First-principles data

When an O vacancy with added H near the interface of orthorhombic Hf0.5Zr0.5O2(100) on amorphous SiO2 (within orthorhombic-phase Hf₀.₅Zr₀.₅O₂ at a distance of 0.3 Å from interface 1) is calculated with HSE06 hybrid DFT (remark: one site in one model; a metastable level; includes a wider rearrangement of the stack; this method missed its lab check), the (0/-1) charge transition level above the VBM of orthorhombic Hf₀.₅Zr₀.₅O₂ is 3.55 eV.